Computed values

At the SG4 level, monoclinic Ca2SSe3Sr4Te2 (C2/m) shows a ΔH_mix relative to Ca6SSe3Te2 (C2/m) and Sr6SSe3Te2 (C2/m) of 29.77 meV atom⁻¹.